tetragonal germanium dioxide, (110) plane strained biaxially by +1%
functional: r2SCAN
E(ε) − E(0): 3.596 meV atom⁻¹
mean in-plane stress σ∥ (positive = tensile): 6.659 GPa

Al2PSb (space group R3m), (10-10) plane strained biaxially by -1.5%
functional: MS1
E(ε) − E(0): 5.215 meV atom⁻¹
mean in-plane stress σ∥ (positive = tensile): -2.239 GPa

CuAl2-type In2Ag, (001) plane strained biaxially by -3%
functional: HSE06
remark: doubtful: the k-mesh, or the interpolation on it, may be too coarse
E(ε) − E(0): 8.326 meV atom⁻¹

Zn4Cd2MgO7 (space group Cm), +1% biaxial (001) strain at constant perpendicular cell length
functional: PBEsol
E(ε) − E(0): 2.356 meV atom⁻¹
mean in-plane stress σ∥ (positive = tensile): 3.465 GPa

tetragonal scheelite bismuth vanadate, (001) plane strained biaxially by +1%
functional: r²SCAN+D3(BJ)-ATM
E(ε) − E(0): 1.800 meV atom⁻¹
mean in-plane stress σ∥ (positive = tensile): 2.261 GPa

ScSbO4 (space group Cmmm), under uniaxial strain of -0.8% in the [010] direction
functional: PET-OMat-S+D3(BJ) (machine-learned potential)
E(ε) − E(0): 0.687 meV atom⁻¹
uniaxial stress σ (positive in tension): -2.337 GPa

3C-silicon carbide, (111) plane strained biaxially by +3%
functional: WC
E(ε) − E(0): 31.67 meV atom⁻¹
mean in-plane stress σ∥ (positive = tensile): 15.49 GPa

alpha-molybdenum ditelluride, (0001) plane strained biaxially by -3%
functional: r²SCAN+rVV10
E(ε) − E(0): 24.22 meV atom⁻¹
mean in-plane stress σ∥ (positive = tensile): -5.143 GPa

Ga4B2As3Sb3 (space group P3m1), +0.5% biaxial strain in the (0001) plane
functional: HSE06
E(ε) − E(0): 0.509 meV atom⁻¹
mean in-plane stress σ∥ (positive = tensile): 0.708 GPa

Zn3Cd2O5 (space group Cm), under uniaxial strain of -1.2% in the [100] direction
functional: r2SCAN
E(ε) − E(0): 0.719 meV atom⁻¹
uniaxial stress σ (positive in tension): -1.416 GPa

YAgMgCa (space group F-43m), under uniaxial strain of +1.2% in the [110] direction
functional: PET-OMat-S (machine-learned potential)
E(ε) − E(0): 0.560 meV atom⁻¹
uniaxial stress σ (positive in tension): 0.580 GPa

2H-BaNiO3 (space group P63/mmc), +1.5% biaxial strain in the (10-10) plane, other dimensions held
functional: MACE-MPA-0 (machine-learned potential)
E(ε) − E(0): 4.998 meV atom⁻¹
mean in-plane stress σ∥ (positive = tensile): 3.842 GPa

antiperovskite SnCa3O, (111) plane strained biaxially by -0.75%
functional: PBEsol
E(ε) − E(0): 1.146 meV atom⁻¹
mean in-plane stress σ∥ (positive = tensile): -1.142 GPa

GaAs (space group P42/mnm), +2.4% biaxial strain in the (001) plane
functional: SCAN+rVV10
remark: doubtful: the cell isn't fully relaxed
E(ε) − E(0): 11.76 meV atom⁻¹
mean in-plane stress σ∥ (positive = tensile): 3.021 GPa

HgCu2GeSe2Te2 (space group Fmm2), (010) plane strained biaxially by -0.8%
functional: PET-OMAD-S (machine-learned potential)
E(ε) − E(0): 0.939 meV atom⁻¹
mean in-plane stress σ∥ (positive = tensile): -0.749 GPa

ruthenium dioxide (space group P42/mnm), (110) plane strained biaxially by +1%
functional: MACE-MPA-0 (machine-learned potential)
E(ε) − E(0): 2.906 meV atom⁻¹
mean in-plane stress σ∥ (positive = tensile): 4.237 GPa

Sn3GeSi6 (space group R3m), +1.12% shear strain between [0001] and [11-20]
functional: r²SCAN+D3(BJ)-ATM
E(ε) − E(0): 0.416 meV atom⁻¹
shear component of the stress tensor: 0.488 GPa

aluminum nitride (space group F-43m), (001) plane strained biaxially by -3%
functional: MEAM (force field)
E(ε) − E(0): 12.98 meV atom⁻¹
mean in-plane stress σ∥ (positive = tensile): -7.123 GPa

Co2WTa3 (space group Fmm2), (001) plane strained biaxially by +1.5%
functional: EAM (force field)
E(ε) − E(0): 6.335 meV atom⁻¹
mean in-plane stress σ∥ (positive = tensile): 4.343 GPa

CdPbSe2 (space group R-3m), +2% strain along the [0001] axis, no transverse cell relaxation
functional: r2SCAN
E(ε) − E(0): 2.524 meV atom⁻¹
uniaxial stress σ (positive in tension): 1.725 GPa

Sr3PbSe4 (space group P4/mmm), +1% biaxial strain in the (001) plane
functional: r²SCAN+rVV10
E(ε) − E(0): 2.291 meV atom⁻¹
mean in-plane stress σ∥ (positive = tensile): 1.191 GPa

ZrMnCoGe (space group F-43m), +3% biaxial strain in the (001) plane
functional: SevenNet-0 (machine-learned potential)
E(ε) − E(0): 1.446 meV atom⁻¹
mean in-plane stress σ∥ (positive = tensile): 1.042 GPa

titanium dioxide-II, (001) plane strained biaxially by -1.5%
functional: r2SCAN
E(ε) − E(0): 5.512 meV atom⁻¹
mean in-plane stress σ∥ (positive = tensile): -5.910 GPa

Au2Ga2Te3Se (space group C2), -3.6% biaxial strain in the (001) plane
functional: PBEsol
E(ε) − E(0): 17.33 meV atom⁻¹
mean in-plane stress σ∥ (positive = tensile): -2.749 GPa